DFT results

harmonic transition-state theory on RPBE//rev-vdW-DF2 gives the reaction CH3OH* → CH3O* + H* on Rh(111) precovered with 1.3 hfac per nm² (1.57 nm² cell, hfac: hexafluoroacetylacetonate) (remark: the barrier may be too high, as the path starts above the reactants' lowest state) a 200 °C forward rate constant, log10(k/s⁻¹) of 1.6, a 300 °C forward rate constant, log10(k/s⁻¹) of 3.7, a 400 °C forward rate constant, log10(k/s⁻¹) of 5.2 and a log10 of the backward rate constant in site⁻¹ s⁻¹ at 300 °C and unit coverages of 4.9.
harmonic transition-state theory on r2SCAN+rVV10//rev-vdW-DF2 predicts that the reaction Ir(MeCp)(chd)* + H* → Ir(chd)* + MeCpH* on Ir(211) precovered with 5.5 H per nm² (1.82 nm² cell, MeCpH: 1-methylcyclopentadiene, chd: 1,3-cyclohexadiene) (remark: the same calculation in rev-vdW-DF2 missed its lab check on clean surfaces' barriers; an adsorbate's ring lies on the surface, and has nearly left its metal; the barrier may be too low, as DFT didn't follow the whole path; a lower path may have been missed; may be too fast, as any rise to the separated fragments isn't counted) has a 200 °C forward rate constant per site at unit coverages, log10(k/s⁻¹) of 6.2, a 300 °C forward rate constant per site at unit coverages, log10(k/s⁻¹) of 7.5 and a 400 °C forward rate constant per site at unit coverages, log10(k/s⁻¹) of 8.4.
harmonic transition-state theory on r2SCAN+rVV10//rev-vdW-DF2 predicts that the reaction HI* → H* + I* on Ru(0001) precovered with 0.6 cymene per nm² (1.59 nm² cell, cymene: p-cymene) (remark: the same calculation in rev-vdW-DF2 missed its lab check on clean surfaces' barriers; an adsorbed state may be short-lived; the path may rise further; only an estimate, as no saddle converged) has a 200 °C forward rate constant, log10(k/s⁻¹) of 9.8, a 300 °C forward rate constant, log10(k/s⁻¹) of 10.4 and a 400 °C forward rate constant, log10(k/s⁻¹) of 10.8.
harmonic transition-state theory on rev-vdW-DF2 gives the loss of one H atom from adsorbed HCOOH to the Mo(321) surface, leaving HCOO* and H*, at a bromine precoverage of 6.3 atoms per nm² (1.11 nm² cell) (remark: this method missed its lab check on clean surfaces' barriers) a 200 °C forward rate constant, log10(k/s⁻¹) of 11.3, a 300 °C forward rate constant, log10(k/s⁻¹) of 11.8, a 400 °C forward rate constant, log10(k/s⁻¹) of 12.1 and a log10 of the backward rate constant in site⁻¹ s⁻¹ at 300 °C and unit coverages of 1.6.
harmonic transition-state theory on rev-vdW-DF2 gives CHC(ads) → CH(ads) + C(ads) on the mixed Al/Cu-terminated θ-CuAl2(101) surface (remark: this method missed its lab check on barriers; the saddle has no imaginary mode on a rigid slab; the surface itself rearranges) a 200 °C forward rate constant, log10(k/s⁻¹) of 0.8, a 300 °C forward rate constant, log10(k/s⁻¹) of 3.0 and a 400 °C forward rate constant, log10(k/s⁻¹) of 4.5.
harmonic transition-state theory on rev-vdW-DF2 gives the decomposition of NiCl2* to NiCl* + Cl* over Al/Ni-terminated NiAl(110) in the presence of coadsorbed C2H5 (5.3 nm⁻²) (0.94 nm² cell) (remark: this method missed its lab check on clean surfaces' barriers; the layer rearranges into a lower form than its reference; the layer has a lower arrangement that the search missed; the saddle has no imaginary mode on a rigid slab; counts from the reactant's rearranged layer; the top may be too high, as its layer is in a higher form than the reactant's) a 200 °C forward rate constant, log10(k/s⁻¹) of 8.9, a 300 °C forward rate constant, log10(k/s⁻¹) of 9.6 and a 400 °C forward rate constant, log10(k/s⁻¹) of 10.1.
harmonic transition-state theory on RPBE//rev-vdW-DF2 gives the reaction Ni(tmeda)Cl2* → Ni(CH3N(CH2)CH2CH2N(CH3)CH3)Cl2* + H* on Ni/Si-terminated NiSi(111) precovered with 7.8 Ni per nm² (1.54 nm² cell, tmeda: tetramethylethylenediamine) (remark: an adsorbed state may be short-lived; it may split as it lands; may be too fast, as any rise to the separated fragments isn't counted; may be bound too weakly, as this method favours another spin) a 200 °C forward rate constant, log10(k/s⁻¹) of 1.1, a 300 °C forward rate constant, log10(k/s⁻¹) of 3.1 and a 400 °C forward rate constant, log10(k/s⁻¹) of 4.5.
harmonic transition-state theory on rev-vdW-DF2 gives cyclo[C(CH2CH3)(SiCl2)CHCHCHCH]* + * → cyclo[C(CH2CH3)(SiCl)CHCHCHCH]* + Cl* on CoSi2(110) (Co/Si-terminated) (remark: this method missed its lab check on barriers) a 200 °C forward rate constant, log10(k/s⁻¹) of 10.5, a 300 °C forward rate constant, log10(k/s⁻¹) of 10.9, a 400 °C forward rate constant, log10(k/s⁻¹) of 11.2 and a log10 of the backward rate constant in site⁻¹ s⁻¹ at 300 °C and unit coverages of 10.1.
harmonic transition-state theory on optB88-vdW//rev-vdW-DF2 gives splitting of chemisorbed CH2C(O)CHC into adsorbed CH2CCHC and an oxygen adatom on Al-terminated Ni2Al3(10-11) (remark: the same calculation in rev-vdW-DF2 missed its lab check on barriers) a 200 °C forward rate constant, log10(k/s⁻¹) of 0.6, a 300 °C forward rate constant, log10(k/s⁻¹) of 2.9, a 400 °C forward rate constant, log10(k/s⁻¹) of 4.6 and a log10 of the backward rate constant in site⁻¹ s⁻¹ at 300 °C and unit coverages of -4.0.
harmonic transition-state theory on RPBE//rev-vdW-DF2 predicts that the reaction Hf(MeCp)(NH2)* → Hf(NH2)* + (MeCp)* on Hf/N-terminated HfN(100) has a 200 °C forward rate constant, log10(k/s⁻¹) of -9.5, a 300 °C forward rate constant, log10(k/s⁻¹) of -5.6, a 400 °C forward rate constant, log10(k/s⁻¹) of -2.8 and a log10 of the backward rate constant in site⁻¹ s⁻¹ at 300 °C and unit coverages of 8.2.
harmonic transition-state theory on RPBE//rev-vdW-DF2 predicts that cyclo[CH(O)CHCHCHCH]* → C5H5* + O* on the Pt(111) surface has a 200 °C forward rate constant, log10(k/s⁻¹) of 0.5, a 300 °C forward rate constant, log10(k/s⁻¹) of 2.8, a 400 °C forward rate constant, log10(k/s⁻¹) of 4.4 and a log10 of the backward rate constant in site⁻¹ s⁻¹ at 300 °C and unit coverages of 1.8.
harmonic transition-state theory on rev-vdW-DF2 gives the reaction Zr(CH3O)(MeCp)2(CH3)* → Zr(CH3O)(MeCp)2(CH2)* + H* on Al-terminated D023-ZrAl3(110) (remark: this method missed its lab check on barriers) a 200 °C forward rate constant, log10(k/s⁻¹) of 7.1, a 300 °C forward rate constant, log10(k/s⁻¹) of 8.0, a 400 °C forward rate constant, log10(k/s⁻¹) of 8.7, a log10 of the backward rate constant in site⁻¹ s⁻¹ at 300 °C and unit coverages of 1.6 and a log10 of the reactive sticking coefficient at 300 °C of -1.2.